Rb2(IO3)(NO3) in Pc | r²SCAN+rVV10 | computed energy gap: 3.5 eV
defect chalcopyrite HgAl2Se4 | HSE06 | computed energy gap: 2.5 eV
Ca4Cd2In2Te in I4/mmm, no. 139 | PBE | computed energy gap: 0.0 eV
PbI2 (lead iodide) in Fm-3m, no. 225 | DD-r²SCANH with spin-orbit coupling | computed energy gap: 1.8 eV; vs experiment: PbI2 (P-3m1): band gap 2.32 eV (298 K, direct)
ZrNbGaC in P-6m2, no. 187 | r2SCAN | computed energy gap: 0.0 eV
BaNi2Ge in Pmmn, no. 59 | r2SCAN | computed energy gap: 0.0 eV
Ba2LuSbO6 in Fm-3m | DD-RSH-CAM with spin-orbit coupling | computed energy gap: 6.9 eV
CsGaS2-mC16 in C2/c | DD-r²SCANH with spin-orbit coupling | computed energy gap: 5.6 eV